Computed values

With DFT (r2SCAN), we obtain for a Zn atom (bonded to 4 O at 1.92 to 2.07 Å) in amorphous 1:1:4 indium-gallium-zinc oxide (melt-quench model no. 2, without defects) (remark: such values missed their lab check; a learned potential made the glass) a C_Q(⁶⁷Zn) of 26.2 MHz and a quadrupole asymmetry parameter η of 0.26.
With one-shot HSE06 on r2SCAN+rVV10 orbitals and geometries, we obtain for a substrate-free film of 8 cation planes cut parallel to (100) from a halite-type MgO crystal (Fm-3m) (2×2 supercell, 2 × (NH substituted for O) per 35 Å² cell on each surface) (remark: not checked against measurements) a surface energy per unit area (mean of both faces, relative to the crystal and free NH3 and H2O at 0 K) of 2.53 J/m^2, an energy relative to the bulk rock salt (Fm-3m) phase and free NH3 and H2O at 0 K of 346.1 meV per cation and a surface functionalization energy per O replaced by NH (from the bare film, reactant NH3, byproduct H2O, negative if downhill) of 1.696 eV.
Calculations on the etch step (*Si)2(*SiH)SiCl + HF(g) → (*Si)2SiClF + *SiH2 (HF breaking the Si-Si dimer bond) on Si(100)-(2×1), with one H on each dimer atom (1.18 nm² cell) with r2SCAN+rVV10 (remark: not checked against measurements) yield an initial-state adsorption energy Ead (negative for binding) of -0.36 eV and a ΔE_rxn from isolated reactants to product of -1.31 eV.
With ωB97X-D3(BJ), we obtain for gaseous SnMe2(NMe2) (name: (dimethylamido)dimethyltin) a Sn–C distance (center to ligand) of 2.158 Å, a Sn–N separation of 2.040 Å, a C-Sn-C bond angle of 109 ° and a C-Sn-N bond angle of 103 °.